First-principles data

## Ta4N5 (I4/m, no. 87), interstitial Mo (Mo_i) diffusion
RPBE on r2SCAN geometries results
remark: not checked against measurements
barrier to long-range 3D migration: 4.67 eV
highest saddle-point energy along the Mo diffusion path relative to bulk Mo: 6.90 eV

## ZrB2 (P6/mmm), Mn migration by the interstitial mechanism
optB86b-vdW on r2SCAN geometries results
remark: not checked against measurements
migration energy in the (001) plane: 1.14 eV
barrier to long-range 3D migration: 1.49 eV
E_int − E_min, with E_int for the true interstitial and E_min for the lowest-energy form, on a host site: 0.53 eV
E_m for the direct interstitial mechanism, solute never residing on a host site: 0.61 eV

## cubic boron monoarsenide (F-43m, no. 216), B-vacancy-assisted migration of B-site Zr, path: the lowest for long-range travel, charge -2
DFT-r2SCAN results
remark: not checked against measurements
barrier height for migration: 2.84 eV

## titanium monosilicide (TiSi) (Pnma, no. 62), vacancy-mediated Ni diffusion, substituting for Ti, with an Ti vacancy partner, cell setting b < c < a
DFT-r2SCAN results
remark: not checked against measurements; activation energies built on it missed their lab check
migration energy along [010]: 3.22 eV
E_m (3D), upper bound: 3.68 eV
highest transition-state energy among the impurity hops, referenced to the ground-state impurity–vacancy complex: 0.85 eV

## titanium diboride (TiB2) (P6/mmm, no. 191), vacancy-mediated Be diffusion, Ti-site substitutional–vacancy pair, vacancy also on the Ti site
DFT-r2SCAN results
remark: not checked against measurements; activation energies built on it missed their lab check
migration energy in the (001) plane: 4.79 eV
E_m (3D), upper bound: 8.68 eV
highest transition-state energy among the impurity hops, referenced to the ground-state impurity–vacancy complex: 4.79 eV

## diffusion of the N vacancy in bulk rock-salt ZrN
DFT-PBEsol results
remark: not checked against measurements
migration energy (E_m): 3.62 eV

## diffusion of the pair of substitutional B and a vacancy on Si sites in bulk NiSi2
RPBE results
remark: the same calculation in r2SCAN missed its lab check
migration energy (E_m): 1.34 eV

## tungsten monocarbide (WC) (P-6m2, no. 187), vacancy-mediated Bi diffusion, W-site substitutional–vacancy pair, vacancy also on the W site
optB86b-vdW on r2SCAN geometries results
remark: not checked against measurements; activation energies built on it missed their lab check
migration energy in the (001) plane: 4.64 eV
E_m (3D), upper bound: 4.79 eV
highest transition-state energy among the impurity hops, referenced to the ground-state impurity–vacancy complex: 1.44 eV

## diffusion of the interstitial H along the (103)[010] symmetric tilt grain boundary in C11b WSi2
DFT-r2SCAN results
remark: not checked against measurements
migration barrier along [010]: 0.27 eV
migration barrier along [-301]: 0.72 eV
minimum migration barrier over directions, relative to the bulk value: -0.04 eV
migration barrier in the easiest direction minus the bulk's, plus the segregation energy: -0.11 eV

## Nb (Im-3m), Li migration by the interstitial mechanism
DFT-r2SCAN results
remark: not checked against measurements; too small to resolve in some methods; activation energies built on it missed their lab check
barrier to long-range 3D migration: 0.02 eV

## gold (Au) (Fm-3m, no. 225), vacancy-mediated Au self-diffusion, host-atom diffusion
optB86b-vdW on r2SCAN geometries results
remark: not checked against measurements
barrier to long-range 3D migration: 0.58 eV

## osmium (Os) (P63/mmc, no. 194), vacancy-mediated Nb diffusion, Os-site substitutional–vacancy pair, vacancy also on the Os site
PBEsol on r2SCAN geometries results
remark: not checked against measurements
migration energy in the (001) plane: 3.23 eV
E_m (3D), upper bound: 3.36 eV
highest transition-state energy among the impurity hops, referenced to the ground-state impurity–vacancy complex: 2.07 eV
solute–vacancy binding enthalpy at 0 K (positive when the pair is bound): 0.18 eV

## diffusion of the interstitial O along the coincidence interface of RhAl(110) with O-terminated α-quartz SiO2(0001), coincidence-site match of 10:6 surface cells, θ = 0°, SiO2 strain 0.9%, -1.1%
DFT-r2SCAN results
remark: this method missed its lab check; an idealized interface; metastable, as the host can rebuild around the defect; some host atoms leave their sites in the lowest form
migration barrier along [001]: 1.58 eV
migration barrier along [1-10]: 1.29 eV
minimum migration barrier over directions, relative to the bulk value: 0.84 eV
migration barrier in the easiest direction minus the bulk's, plus the segregation energy: -1.92 eV

## Ta2N (P-31m), Pt migration by the vacancy mechanism, on Ta's site, paired with a vacancy of Ta
optB86b-vdW on r2SCAN geometries results
remark: not checked against measurements; activation energies built on it missed their lab check
migration energy along [001]: 3.54 eV
E_m (3D), upper bound: 3.84 eV
highest transition-state energy among the impurity hops, referenced to the ground-state impurity–vacancy complex: 1.82 eV

## Rh (Fm-3m), Os migration by the vacancy mechanism, on Rh's site, paired with a vacancy of Rh
DFT-r2SCAN results
remark: not checked against measurements
barrier to long-range 3D migration: 2.58 eV
highest transition-state energy among the impurity hops, referenced to the ground-state impurity–vacancy complex: 2.58 eV
solute–vacancy binding enthalpy at 0 K (positive when the pair is bound): 0.02 eV

## niobium disilicide (NbSi2) (P6222, no. 180), vacancy-mediated Na diffusion, Si-site substitutional–vacancy pair, vacancy also on the Si site
DFT-r2SCAN results
remark: not checked against measurements; activation energies built on it missed their lab check
migration energy along [001]: 1.53 eV
E_m (3D), upper bound: 1.71 eV
highest transition-state energy among the impurity hops, referenced to the ground-state impurity–vacancy complex: 0.08 eV